gaseous TaF5(CO), name: carbonylpentafluorotantalum; ωB97M-V//ωB97X-D3(BJ); Ta 5d weight in the excess-electron MO of the relaxed anion 34 %; C 2p weight in the excess-electron MO of the relaxed anion 29 %; O 2p weight in the excess-electron MO of the relaxed anion 17 %; F 2p weight in the excess-electron MO of the relaxed anion 13 %; proportion of the added electron's orbital lying outside the occupied shells of the free atoms at the optimized anion geometry 7 %; r.m.s. radius of the attached electron's orbital in the geometry-optimised anion 1.7 Å
gaseous Ta(NtBu)Cl, name: (tert-butylimido)chlorotantalum; ωB97M-V//ωB97X-D3(BJ); Ta 5d weight in the excess-electron MO of the relaxed anion 86 %; Ta 6s weight in the excess-electron MO of the relaxed anion 13 %; r.m.s. radius of the attached electron's orbital in the geometry-optimised anion 1.5 Å
gaseous Ta(OEt)4, name: tetraethoxotantalum; ωB97M-V//ωB97X-D3(BJ); Ta 5d weight in the excess-electron MO of the relaxed anion 63 %; Ta 6s weight in the excess-electron MO of the relaxed anion 33 %; r.m.s. radius of the attached electron's orbital in the geometry-optimised anion 1.8 Å
gaseous TaCl3(OEt), name: trichloro(ethoxo)tantalum; ωB97M-V//ωB97X-D3(BJ) (remark: spin-contaminated); Ta 5d weight in the excess-electron MO of the relaxed anion 71 %; Ta 6s weight in the excess-electron MO of the relaxed anion 26 %; r.m.s. radius of the attached electron's orbital in the geometry-optimised anion 1.6 Å
gaseous Ta(NtBu), name: (tert-butylimido)tantalum; ωB97M-V//ωB97X-D3(BJ); Ta 5d weight in the excess-electron MO of the relaxed anion 100 %; r.m.s. radius of the attached electron's orbital in the geometry-optimised anion 1.4 Å
gaseous Ta(NtBu)(NH2)2, name: diamido(tert-butylimido)tantalum; ωB97M-V//ωB97X-D3(BJ); Ta 5d weight in the excess-electron MO of the relaxed anion 52 %; Ta 6s weight in the excess-electron MO of the relaxed anion 39 %; proportion of the added electron's orbital lying outside the occupied shells of the free atoms at the optimized anion geometry 6 %; r.m.s. radius of the attached electron's orbital in the geometry-optimised anion 2.1 Å
gaseous Ta(NEt)F3, name: (ethylimido)trifluorotantalum; ωB97M-V//ωB97X-D3(BJ); Ta 5d weight in the excess-electron MO of the relaxed anion 55 %; Ta 6s weight in the excess-electron MO of the relaxed anion 28 %; F 2p weight in the excess-electron MO of the relaxed anion 7 %; proportion of the added electron's orbital lying outside the occupied shells of the free atoms at the optimized anion geometry 5 %; r.m.s. radius of the attached electron's orbital in the geometry-optimised anion 1.7 Å
gaseous Ta(allyl)Cl4, name: (allyl)tetrachlorotantalum; ωB97M-V//ωB97X-D3(BJ); Ta 5d weight in the excess-electron MO of the relaxed anion 64 %; Cl 3p weight in the excess-electron MO of the relaxed anion 18 %; C 2p weight in the excess-electron MO of the relaxed anion 8 %; H 1s weight in the excess-electron MO of the relaxed anion 4 %; proportion of the added electron's orbital lying outside the occupied shells of the free atoms at the optimized anion geometry 6 %; r.m.s. radius of the attached electron's orbital in the geometry-optimised anion 1.8 Å